adsorbate-free W(110), surface W atom (bonded to H and 10 W, and to 2 C of the adsorbate; 0.1 Å above the adsorbate-free surface's top heavy atom) beside reacted SiH2(NEt2)2 (split into C8H21N2Si (on W) and H (on W)), adsorbate coverage of 0.67 per nm² | r2SCAN+rVV10 (remark: other products may be lower) | bond length W-H 2.06 Å | shortest bond length W-W 2.71 Å | longest bond length W-W 3.19 Å | shortest bond length W-C (to the adsorbate) 2.48 Å | longest bond length W-C (to the adsorbate) 2.58 Å